{"compound": "Rb2CoPt2S4", "space_group": "C2/m", "method": "r²SCAN+rVV10", "E(VB) − E(VB−1) in the spin channel of the valence-band maximum [eV]": 0.36}
{"compound": "NaCdMnCl₅", "space_group": "C2/c", "method": "r²SCAN+U+rVV10", "E(VB) − E(VB−1) in the spin channel of the valence-band maximum [eV]": 0.00}
{"compound": "BaEuI₂F₂", "space_group": "P4mm", "method": "r²SCAN+rVV10", "E(VB) − E(VB−1) in the spin channel of the valence-band maximum [eV]": 0.00}
{"compound": "CaLaMo₂O₆", "space_group": "Pm", "method": "r²SCAN+U", "E(VB) − E(VB−1) in the spin channel of the valence-band maximum [eV]": 0.00}
{"compound": "Ba₄Np₃S₁₀", "space_group": "I4/mmm", "method": "r²SCAN+rVV10", "E(VB) − E(VB−1) in the spin channel of the valence-band maximum [eV]": 0.00}
{"compound": "MgScVO₄", "space_group": "C2/m", "method": "r²SCAN+U", "E(VB) − E(VB−1) in the spin channel of the valence-band maximum [eV]": 0.00}
{"compound": "Rb₂KPuBr₆", "space_group": "P2₁/c", "method": "r²SCAN+rVV10", "E(VB) − E(VB−1) in the spin channel of the valence-band maximum [eV]": 0.00, "depth of the opposite-spin valence-band top below the VBM [eV]": 1.93}
{"compound": "CaNpO₂Br", "space_group": "P2₁/m", "method": "r2SCAN meta-GGA", "E(VB) − E(VB−1) in the spin channel of the valence-band maximum [eV]": 0.07}